First-principles data

With HISS, we obtain for Ga4SiO8 (#12) (+4.5% biaxial strain in the (001) plane, other dimensions held) a calculated lowest direct band-gap energy E_dir of 4.886 eV. Calculations on TiSe2Cl2 (#2) with optB88-vdW yield a calculated lowest direct band-gap energy E_dir of 0.797 eV. With rSCAN, we obtain for cesium lead bromide (#167) (+1.5% biaxial strain in the (0001) plane) a calculated lowest direct band-gap energy E_dir of 2.318 eV. With r2SCAN meta-GGA, we obtain for GaCu2ScO4 (#164) (+2.25% biaxial strain in the (0001) plane, other dimensions held) a calculated lowest direct band-gap energy E_dir of 1.736 eV. Calculations on antimony sulfobromide (#12) (at 4 GPa) with vdW-DF2 yield a calculated lowest direct band-gap energy E_dir of 1.389 eV. Experiment gives SbSBr (Pnma) at ambient pressure a band gap of 2.2 eV (single crystal, photoconductivity spectrum). With EV93, we obtain for ordered Mg0.75Hg0.25S (#215) (+1% biaxial strain in the (110) plane) a calculated lowest direct band-gap energy E_dir of 2.433 eV. With PBEsol+D3, we obtain for KMg4As3 (R-3m) a calculated lowest direct band-gap energy E_dir of 0.788 eV. With DD-r²SCANH, we obtain for ordered Ga0.75Al0.25P0.25As0.75 (#25) (-1.5% biaxial strain in the (001) plane) a calculated lowest direct band-gap energy E_dir of 2.064 eV. With M05-2X, we obtain for KNa2PO3S (Cm) a calculated lowest direct band-gap energy E_dir of 8.251 eV. Calculations on RbIBr2 (R-3m) with DD-RSH-CAM yield a calculated lowest direct band-gap energy E_dir of 5.116 eV. With HSE06 hybrid DFT, we obtain for Pb3SrSe4 (#65) (on the lattice of SrPb3S4) a calculated lowest direct band-gap energy E_dir of 0.847 eV. With HSE06 hybrid DFT, we obtain for SrBaAsI (#160) (+1.6% biaxial strain in the (11-20) plane) a calculated lowest direct band-gap energy E_dir of 2.096 eV, an E_strained − E_unstrained of 3.116 meV atom⁻¹ and a mean in-plane normal stress in the tension-positive convention of 0.777 GPa. Calculations on GaYCu2Se4 (#121) with HSEsol yield a calculated lowest direct band-gap energy E_dir of 2.196 eV. Calculations on SnTi2Sr3O9 (#164) (-1.2% uniaxial strain along [11-20]) with HSE06 hybrid DFT yield a calculated lowest direct band-gap energy E_dir of 4.294 eV. With HSE06 hybrid DFT, we obtain for Cs6Te2SeS (P3) a calculated lowest direct band-gap energy E_dir of 2.741 eV. Calculations on Pb5Se4Te (R-3m) with OFR2 yield a calculated lowest direct band-gap energy E_dir of 0.631 eV.